DFT results

Within hybrid DFT (HSE06), a (100)-oriented surface of Pb3S2Se in Immm (8.4 Å thick layer) is found to have a theoretical band gap of 1.83 eV.
A (100)-oriented surface of MgZrRh in P4/nmm (16.2 Å thick layer) was studied in DFT (LDA), where its density of states within about 0.2 eV of the Fermi level equals 0.666 states/eV per atom.
Within DFT (PBEsol), V2FeNi3Zn6 in I4mm (remark: doubtful) is found to have a density of states within about 0.4 eV of the Fermi level of 0.746 states/eV per atom, a spin polarisation near the Fermi level of -24.08 %, a largest spin moment on one atom of 2.360 μB and an energy of mixing from VNi2Zn3 and VFe2Zn3 in the P4/mmm structure of 28.15 meV/atom.
A (110)-oriented surface of Fe6Co in I4/mmm (9.9 Å thick layer) was studied in DFT (PBEsol), where its surface energy equals 2.88 J/m2.
A (010)-oriented surface of AgHg2InS4 in Cm (4.1 Å thick layer) was studied in HSEsol, where its theoretical band gap equals 2.78 eV.
A substitutional Cd impurity at the Zn site (Cd_Zn) (next to 3 Pt and 5 Zn) in Ca3Pt4Zn7 in P-1 (on 1 of 14 sublattice sites) was studied in rev-vdW-DF2 (remark: doubtful: it includes the strain energy of another functional's geometry), where its substitution energy equals 0.29 eV.
Within DFT (PBEsol), a (110)-oriented surface of Pt2PdCu3 in P4/mmm (3.9 Å thick layer) is found to have a theoretical band gap of 0.00 eV.
In6AlGa3P10 in Pm was studied in SOGGA, where its energy of mixing from In3Al2P5 and In3Ga2P5 in the R3m structure equals 0.320 meV/atom.
A (100)-oriented surface of LaNiRuGe2 in I-4m2 (6.1 Å thick layer) was studied in SOGGA (remark: doubtful: it includes the strain energy of another functional's geometry), where its surface energy equals 1.74 J/m2.
Within DFT (r2SCAN), a (11-20)-oriented surface of Zr2Sn in P63/mmc (10.0 Å thick layer) is found to have a work function of 4.08 eV.
Within optB88-vdW, YIr2Si2 in Cmme is found to have a density of states within about 0.4 eV of the Fermi level of 0.478 states/eV per atom.
Within DFT (r2SCAN), a substitutional P impurity at the As site (P_As) (next to 6 Cr and 3 Pd) in CrPdAs in P-62m (16.7% P doping) is found to have a lattice constant a of 6.585 Å, a lattice constant c of 3.672 Å, a mean distance from the doped site to its 9 nearest neighbours of 2.495 Å and a change in volume per atom of -1.621 %.
Within SCAN, AgCu2 in Fd-3m is found to have a density of states within about 0.4 eV of the Fermi level of 0.295 states/eV per atom.
Cs4Rb4TeSe3 in I4mm was studied in evGW0@r2SCAN, where its theoretical band gap equals 3.18 eV.
Al2In4N4SbP in Cm was studied in BEEF-vdW, where its density of states within about 0.4 eV of the Fermi level equals 0.065 states/eV per atom and its energy of mixing from AlIn2N2P and AlIn2N2Sb in the Imm2 structure equals 19.84 meV/atom.
Within PBEsol+D3(BJ), a (110)-oriented surface of ordered InSe0.5S0.5 in Pmn21 (7.6 Å thick layer) (remark: doubtful: it includes the strain energy of another functional's geometry) is found to have a surface energy of 0.75 J/m2.
Y4Co2Pd in C2/m was studied in hybrid DFT (HSE06), where its theoretical band gap equals 0.00 eV.
Within rVV10, a two-dimensional (2D) nanosheet of MoSeTe in Imm2 (2 layers thick) is found to have an electron affinity of 4.12 eV.
Within PET-OMat-S+D3(BJ) (machine-learned potential), the neutral S vacancy (V_S) (site 2 of 4) in ordered ZnS0.5Se0.5 in Pm (32-atom cell, μi = μi(pure element)) is found to have a formation energy of 3.76 eV.
Within DFT (PBEsol), Ge substituting for Al (next to 8 Al and 4 Ta) in TiTaNiAl5 in P4/mmm (1 in 20) is found to have a density of states within about 0.4 eV of the Fermi level of 0.713 states/eV per atom, a spin polarisation near the Fermi level of 1.19 %, a net spin moment of the cell of 4.19 μB and a largest spin moment on one atom of 0.426 μB.
Within PET-MAD-S 1.6 (machine-learned potential), Au2ZnAl2 in Pmmn is found to have a lowest optical phonon at the zone centre (negative if imaginary) of 27.56 cm⁻¹.
Within DFT (PBEsol), Cs2Sr2PAs in P4mm is found to have an elastic constant C13 of 13.65 GPa, an elastic constant C33 of 34.73 GPa, an elastic constant C44 of 4.28 GPa and a Poisson's ratio (Hill average) of 0.308.
Within HISS, a (100)-oriented surface of ordered Ga0.8Al0.2Sb in I-4m2 (6.5 Å thick layer) is found to have an electron affinity of 4.51 eV.
Within DFT (PBEsol), the neutral Sr vacancy (V_Sr) in Sr2Zn7In in P-4m2 (30-atom host supercell) is found to have a density of states within about 0.4 eV of the Fermi level of 0.483 states/eV per atom.